{"compound": "free-standing cubic (P-43m) HfO2(111) slab with 5 cation layers", "system": "at +3% biaxial strain, bare, held to its symmetry", "method": "r2SCAN+rVV10", "remark": "not checked against measurements; keeps its phase only while its symmetry is held; the k-mesh can miss a band edge", "EA (bulk band edge, positive polar face) [eV]": 2.64, "bulk-referenced electron affinity (negative polarization face) [eV]": 2.60}
{"compound": "unsupported 6-cation-layer ZrO2 (100) slab cleaved from the antipolar Pbca phase", "system": "orientation given for a 10.1 × 5.3 × 5.1 Å bulk cell, each surface with 1 NH in place of 1 O per 27 Å²", "method": "r2SCAN+rVV10", "remark": "not checked against measurements; sensitive to the arrangement of H; the k-mesh can miss a band edge", "bulk-referenced electron affinity (average of the two surfaces) [eV]": 2.58}
{"compound": "vacuum-separated Hf0.5Zr0.5O2 (011) slab containing 5 cation planes and constructed from the nonpolar orthorhombic structure (space group Pbcn)", "system": "Miller indices referred to a 4.9 × 5.7 × 5.2 Å cell, alternating Hf and Zr planes, clean surface", "method": "r2SCAN+rVV10", "remark": "not checked against measurements; it may have no barrier to the lower form; only metastable; the k-mesh can miss a band edge", "electron affinity from the bulk band edge for the surface with the higher vacuum level [eV]": 1.75, "bulk-referenced electron affinity (lower-vacuum-level side) [eV]": 1.46}
{"compound": "free-standing (210)-cut slab of Pbca TiO2 (brookite) containing 3 layers of metal atoms", "system": "hkl relative to a 9.2 Å × 5.4 Å × 5.1 Å cell, unpassivated", "method": "one-shot HSE06 on r2SCAN+rVV10 orbitals and geometries", "remark": "not checked against measurements; one-shot gaps come out too wide in this compound; the k-mesh can miss a band edge", "bulk-referenced electron affinity (average of the two surfaces) [eV]": 3.98}